PBEsol ΔSCF on r2SCAN+rVV10 geometries run on clean C54-TiSi₂(001), surface Ti atom (bonded to 8 Si, and to O of the adsorbate; 0.1 Å above the adsorbate-free surface's top heavy atom) beside reacted W(CO)6 (split into C6O5W (on Si and Ti) and O (on Si and Ti)), surface coverage 0.64 nm⁻² (remark: its lab check passed, but had no case like this; the thin slab distorts; the surface is metastable, as it has a lower form; other products may be lower) finished: Ti 2p3/2 core-level shift with respect to the substrate line = 0.55 eV